Simulation summary

We ran PBE on CsCdI2Br (Pmmm, orthorhombic) (uniaxially strained by +2.4% along [010], zero transverse strain) and found that its calculated bandgap energy is 1.42 eV.
When SnSiGe2 (I-42d) is calculated with PBE, the calculated bandgap energy is 0.50 eV.
We ran PBE+D3(BJ) on ordered AlP0.5As0.5 (R3m, rhombohedral) (-3.6% biaxial strain parallel to (11-20)) and found that its calculated bandgap energy is 0.75 eV.
When Mg0.5Zn0.5O (alloy) is measured, the band gap is 4.5 eV (film). When MgZnO2 (P3m1) is calculated with HSE06@PBE, the calculated bandgap energy is 3.58 eV.
In experiments on SrPd2As2 (ThCr2Si2 type, collapsed tetragonal, I4/mmm), the band gap is 0 eV (a metal, no gap). We ran BLYP on SrPd2As2 (P4/nmm, tetragonal) and found that its calculated bandgap energy is 0.00 eV.
When ordered In0.5Al0.5P0.75As0.25 (R3m, rhombohedral) is calculated with HSE06, the calculated bandgap energy is 1.52 eV.
When BaLa2TiO6 (R32) (at 2 GPa) is calculated with PW91, the calculated bandgap energy is 2.24 eV.
When MgSc2C2 (P-6m2) is calculated with SCAN, the calculated bandgap energy is 0.29 eV.
When NbWO4 (P2_1/c, monoclinic) (at p = 2 GPa) is calculated with PBE, the calculated bandgap energy is 0.00 eV.
When Cu3PTe4 (I-42m, tetragonal) (-2% biaxial strain parallel to (100)) is calculated with WC, the calculated bandgap energy is 0.00 eV.
When TiCoPtAl (P4mm, tetragonal) is calculated with LDA, the calculated bandgap energy is 0.00 eV.
We ran SCAN on In2GaSb3 (P-3m1) and found that its calculated bandgap energy is 0.00 eV.
When SrAl2TiO6 (R32, rhombohedral) (at p = 3 GPa) is calculated with r2SCAN, the calculated bandgap energy is 2.16 eV.
When SnMoS4 (P-6m2) is calculated with PBE+D3(BJ) (remark: doubtful: the gap is so narrow that the bands may be crossed or inverted), the calculated bandgap energy is 0.11 eV.
We ran rVV10 on WTi3Si4 (Pm, monoclinic) and found that its calculated bandgap energy is 0.00 eV.
We ran PBEsol on CSi2N4 (P21/m) (+1% uniaxial strain along [010]) and found that its calculated bandgap energy is 1.83 eV.